DFT results

We ran DFT (LDA) on an antiparallel bilayer of GaSe-type InS on ZrSe2 sliding from AbC AccA to AbC BaaB stacking (sites lettered from the bottom, anions in capitals, strained to a common lattice) (remark: not checked against measurements) and found that its lattice constant is 3.757 Å, its change in the electrostatic potential step (vacuum above minus below) is -82.4 mV, its switchable 2D polarization (half the magnitude of the change in the vertical dipole per area) is 0.365 pC/m, its sliding barrier (out of AbC AccA stacking) is 26.62 meV per unit cell, its sliding barrier per area (out of AbC AccA stacking) is 2.178 meV/Å² and its sliding barrier (out of AbC BaaB stacking) is 5.98 meV per unit cell.
When an α-In2Se3-type monolayer of Ga2SSe2 (Se-Ga-S-Ga-Se from the bottom) (relaxed from a polar start, fourfold metal below and sixfold above) is calculated with r²SCAN+rVV10, the lattice constant is 3.731 Å.
We ran rev-vdW-DF2 on a bilayer of HfSSe (Se-Hf-S from the bottom) on GaSe sliding from AbbA BcA to AbbA CaB stacking (registry given bottom first, anions in caps, strained to a shared lattice constant a) (remark: not checked against measurements) and found that its lattice constant is 3.728 Å, its change in the electrostatic potential step (vacuum above minus below) is 102.4 mV and its switchable 2D polarization (half the magnitude of the change in the vertical dipole per area) is 0.453 pC/m.
We ran optB86b-vdW on an antiparallel bilayer of H-WTe2 sliding from AbA BaB to AbA CbC stacking (stacking written from the bottom layer up, anion sites capitalized) (remark: not checked against measurements) and found that its lattice constant (fixed at the lone layer's) is 3.527 Å.